Computed values

## TlInI2, atomically thin sheet
HSE06 results
remark: doubtful: it includes the strain energy of another functional's geometry
enthalpy of mixing from the two-dimensional end members InI and TlI of the same structure type: 1.135 meV per atom